Simulation summary

crystal; space group; case; functional; result
ZrIrGe; P-6m2; -; DFT (PBEsol); "density of states within about 0.2 eV of the Fermi level 0.652 states/eV per atom; mean Fermi velocity 4.353 10⁵ m/s; shear modulus (Hill average) 90.88 GPa; Young's modulus (Hill average) 236.2 GPa; elastic constant C11 375.6 GPa; elastic constant C12 189.4 GPa"
Pt5Cu; P4/mmm, No. 123; -; PBEsol+SOC; density of states within about 0.2 eV of the Fermi level 1.325 states/eV per atom
Sc2TiO; Cmmm; on the lattice of Sc2ZrO; hybrid DFT (HSE06); "density of states within about 0.2 eV of the Fermi level 0.585 states/eV per atom; mean Fermi velocity 3.985 10⁵ m/s"
PtCuAl4; R-3m, No. 166; -; MS0; density of states within about 0.2 eV of the Fermi level 0.336 states/eV per atom
Sc4As3S; Cmmm, No. 65; constrained to the Sc4As3Se lattice; DFT (LDA); density of states within about 0.2 eV of the Fermi level 0.262 states/eV per atom
TaMo4; I4/m; +3.6% biaxial strain in the (001) plane, other dimensions held; r2SCAN+SOC; "density of states within about 0.2 eV of the Fermi level 0.476 states/eV per atom; energy relative to the unstrained cell 73.42 meV/atom; mean in-plane stress, positive in tension 18.77 GPa"
Ru2Al3; I4/mmm, No. 139; -; HSEsol; density of states within about 0.2 eV of the Fermi level 0.172 states/eV per atom
TaWMo2N4; P-3m1, No. 164; P = 3 GPa; DFT (PBEsol); density of states within about 0.2 eV of the Fermi level 0.329 states/eV per atom
CuPtSn8; C222, No. 21; -; HISS; density of states within about 0.2 eV of the Fermi level 0.305 states/eV per atom
trigonal dititanium carbide; R-3m, No. 166; -; DFT (PBEsol); "density of states within about 0.2 eV of the Fermi level 0.635 states/eV per atom; mean Fermi velocity 2.952 10⁵ m/s; Drude plasma energy (mean over directions) 3.653 eV; Drude plasma energy (in the basal plane) 3.960 eV; Drude plasma energy (along c) 2.945 eV; resistivity times mean free path, ρλ (mean over directions) 12.61 10⁻¹⁶ Ω m²"
Hf4CN3; Cmmm; -; AM05; density of states within about 0.2 eV of the Fermi level 0.264 states/eV per atom
TiMoGe4; C2/m; on the lattice of VMoGe4; DFT (r2SCAN); "density of states within about 0.2 eV of the Fermi level 0.328 states/eV per atom; Drude plasma energy (mean over directions) 4.833 eV; resistivity times mean free path, ρλ (mean over directions) 14.28 10⁻¹⁶ Ω m²"
Sn2GePb5; Cmm2, No. 35; ε_biax = +3% in the (001) plane, all other strains zero; DFT (r2SCAN); "density of states within about 0.2 eV of the Fermi level 0.230 states/eV per atom; energy relative to the unstrained cell 15.01 meV/atom; mean in-plane stress, positive in tension 1.971 GPa"
Zr6AuGa; Pm-3, No. 200; -; DFT (r2SCAN); density of states within about 0.2 eV of the Fermi level 0.885 states/eV per atom
Hf3SSe2Te3; P3m1, No. 156; ε_biax = -4.5% in the (0001) plane, all other strains zero; rVV10; "density of states within about 0.2 eV of the Fermi level 0.288 states/eV per atom; energy relative to the unstrained cell 44.66 meV/atom; mean in-plane stress, positive in tension -6.112 GPa"
HfTaMo2; Fm-3m, No. 225; -; DFT (r2SCAN); "density of states within about 0.2 eV of the Fermi level 1.156 states/eV per atom; mean Fermi velocity 5.409 10⁵ m/s; Drude plasma energy (mean over directions) 8.057 eV; resistivity times mean free path, ρλ (mean over directions) 5.114 10⁻¹⁶ Ω m²"